{"formula": "Mg2(BO3)F", "sg": "Pnma", "case": "Li on the Mg site, Wyckoff site 4c, atomic coordinates 0.13, 0.25, 0.57", "xc": "r2SCAN with HSE06 band edges", "remark": "further charges may be stable", "(-/0) charge transition level above the VBM [eV]": 2.04, "(-/0) charge transition level below the CBM [eV]": 4.50}
{"formula": "2H-MoS2", "sg": "P6_3/mmc", "case": "I on the S site", "xc": "r2SCAN+rVV10 with HSE06 band edges", "(0/+) charge transition level above the VBM [eV]": 1.04, "(0/+) charge transition level below the CBM [eV]": 0.44, "(-/0) charge transition level above the VBM [eV]": 1.35, "(-/0) charge transition level below the CBM [eV]": 0.12}